Calculated properties

With r²SCAN, we obtain for Zn6Ti13O32 [R3] a self-trapping energy EST for electrons of 0.66 eV, an electron polaron level depth (E_CBM − ε_pol) of 1.56 eV and a depth of the small electron polaron state localised on titanium of 1.56 eV.

Calculations on the tin molybdenum oxide SnMoO₄ [#198] with r²SCAN yield a self-trapping energy EST for electrons of 0.91 eV, an electron polaron level depth (E_CBM − ε_pol) of 1.89 eV and an EST (electron localised on a metal or metalloid) of 0.91 eV.

With r²SCAN+rVV10, we obtain for VO(AsO₄) [#2] a self-trapping energy EST for electrons of 0.63 eV, an electron polaron level depth (E_CBM − ε_pol) of 1.30 eV and an EST (electron localised on a metal or metalloid) of 0.63 eV.

With r²SCAN, we obtain for GaVO4 [Cmcm] a self-trapping energy EST for electrons of 0.61 eV and an electron polaron level depth (E_CBM − ε_pol) of 1.51 eV.

Calculations on RbNaLiTlF₆ [#4] with r²SCAN yield a self-trapping energy EST for electrons of 1.47 eV, an electron polaron level depth (E_CBM − ε_pol) of 3.24 eV and an EST (electron localised on a metal or metalloid) of 1.47 eV.

Calculations on the potassium molybdenum oxide K₂MoO₄ [#12] with r²SCAN yield a self-trapping energy EST for electrons of 1.00 eV, an electron polaron level depth (E_CBM − ε_pol) of 2.32 eV and a depth of the small electron polaron state localised on molybdenum of 2.32 eV.

Calculations on AgB₃O₅ [#19] with r²SCAN yield a self-trapping energy EST for electrons of 0.42 eV and an electron polaron level depth (E_CBM − ε_pol) of 1.46 eV.

With r²SCAN, we obtain for the magnesium niobium oxide Mg₄Nb₂O₉ [#165] a self-trapping energy EST for electrons of 0.58 eV, an electron polaron level depth (E_CBM − ε_pol) of 1.71 eV and a depth of the small electron polaron state localised on niobium of 1.71 eV.